## monoclinic Sr2Ni3F10 [C2/m]
r²SCAN+U results
minimum nickel–fluorine bond distance d_min: 1.94 Å
minimum strontium–fluorine bond distance d_min: 2.46 Å

## monoclinic Tl3Np2TiS6 [C2/m]
r2SCAN results
minimum titanium–sulfur bond distance d_min: 2.55 Å
minimum neptunium–sulfur bond distance d_min: 2.77 Å
minimum thallium–sulfur bond distance d_min: 3.17 Å

## YZr2Ga9 [P4/mmm]
r2SCAN results
smallest gallium–gallium separation d_min: 2.88 Å
minimum zirconium–gallium bond distance d_min: 2.88 Å
minimum yttrium–gallium bond distance d_min: 2.93 Å

## hexagonal Ta3SeI7 [P6_3mc]
r²SCAN+rVV10 results
minimum tantalum–selenium bond distance d_min: 2.53 Å
minimum tantalum–iodine bond distance d_min: 2.73 Å

## orthorhombic CeNi5Si2 [Immm]
r2SCAN results
minimum nickel–silicon bond distance d_min: 2.20 Å
minimum cerium–silicon bond distance d_min: 2.98 Å

## monoclinic Fr2GeOS2 [C2/m]
r²SCAN+rVV10 results
minimum germanium–oxygen bond distance d_min: 1.84 Å
minimum germanium–sulfur bond distance d_min: 2.15 Å
minimum francium–oxygen bond distance d_min: 3.44 Å
minimum francium–sulfur bond distance d_min: 3.51 Å

## hexagonal GdNiP [P6_3/mmc]
r2SCAN results
minimum nickel–phosphorus bond distance d_min: 2.24 Å
minimum gadolinium–nickel bond distance d_min: 2.98 Å
minimum gadolinium–phosphorus bond distance d_min: 2.98 Å

## monoclinic Sr3AuGe3 [C2/m]
r2SCAN results
smallest germanium–germanium separation d_min: 2.45 Å
minimum gold–germanium bond distance d_min: 2.65 Å
minimum strontium–germanium bond distance d_min: 3.19 Å

## rhombohedral NaPb2PuO6 [R3]
r2SCAN results
minimum plutonium–oxygen bond distance d_min: 2.00 Å
minimum sodium–oxygen bond distance d_min: 2.32 Å
minimum lead–oxygen bond distance d_min: 2.52 Å

## orthorhombic NbPdB [Cmcm]
r2SCAN results
smallest boron–boron separation d_min: 1.78 Å
minimum palladium–boron bond distance d_min: 2.38 Å
minimum niobium–boron bond distance d_min: 2.41 Å

## CsAg(SeO4)2 [C2/m]
r2SCAN results
minimum selenium–oxygen bond distance d_min: 1.61 Å
minimum silver–oxygen bond distance d_min: 2.01 Å
minimum cesium–oxygen bond distance d_min: 3.13 Å

## NaCr2CmO8 [I-4m2]
r2SCAN results
minimum chromium–oxygen bond distance d_min: 1.64 Å
d_NN(Cm–O): 2.38 Å
minimum sodium–oxygen bond distance d_min: 2.40 Å

## orthorhombic CsLuCoSe3 [Cmcm]
r²SCAN+rVV10 results
minimum cobalt–selenium bond distance d_min: 2.40 Å
minimum lutetium–selenium bond distance d_min: 2.79 Å
minimum cesium–selenium bond distance d_min: 3.59 Å

## tetragonal SrPd2InSi [P4/nmm]
r2SCAN results
minimum palladium–silicon bond distance d_min: 2.41 Å
minimum palladium–indium bond distance d_min: 2.82 Å
minimum strontium–palladium bond distance d_min: 3.29 Å

## hexagonal Ba2AgAuAs2 [P-6m2]
r²SCAN+rVV10 results
minimum silver–arsenic bond distance d_min: 2.64 Å
minimum gold–arsenic bond distance d_min: 2.64 Å
minimum barium–gold bond distance d_min: 3.46 Å

## cubic cesium hydride (CsH) [Pm-3m]
r²SCAN+rVV10 results
minimum cesium–hydrogen bond distance d_min: 3.26 Å

## NaTcF6 [P312]
r2SCAN results
minimum technetium–fluorine bond distance d_min: 1.88 Å
minimum sodium–fluorine bond distance d_min: 2.29 Å

## monoclinic Mn2VO5 [C2/c]
r²SCAN+U results
minimum vanadium–oxygen bond distance d_min: 1.69 Å
minimum manganese–oxygen bond distance d_min: 1.95 Å

## rhombohedral Ra2AmSbO6 [R-3m]
r2SCAN results
minimum antimony–oxygen bond distance d_min: 2.01 Å
minimum americium–oxygen bond distance d_min: 2.32 Å
minimum radium–oxygen bond distance d_min: 3.05 Å

## Ca2Pt6B [Fm-3m]
r2SCAN results
minimum platinum–boron bond distance d_min: 2.14 Å
minimum calcium–platinum bond distance d_min: 2.94 Å

## trigonal CaLa2C [P-3m1]
r2SCAN results
minimum lanthanum–carbon bond distance d_min: 2.62 Å
smallest calcium–calcium separation d_min: 3.80 Å

## rhombohedral Na3Cu3As2 [R-3m]
r2SCAN results
minimum copper–arsenic bond distance d_min: 2.35 Å
minimum sodium–arsenic bond distance d_min: 3.01 Å

## triclinic C8H10CuN4O6 [P-1]
r²SCAN+rVV10 results
minimum oxygen–hydrogen bond distance d_min: 0.97 Å
minimum nitrogen–hydrogen bond distance d_min: 1.02 Å
minimum carbon–hydrogen bond distance d_min: 1.07 Å
minimum carbon–oxygen bond distance d_min: 1.23 Å
minimum carbon–nitrogen bond distance d_min: 1.33 Å
minimum copper–oxygen bond distance d_min: 1.95 Å

## triclinic C13HF9N2 [P-1]
r²SCAN+rVV10 results
minimum hydrogen–nitrogen bond distance d_min: 1.02 Å
minimum carbon–fluorine bond distance d_min: 1.32 Å
minimum carbon–nitrogen bond distance d_min: 1.33 Å
smallest carbon–carbon separation d_min: 1.37 Å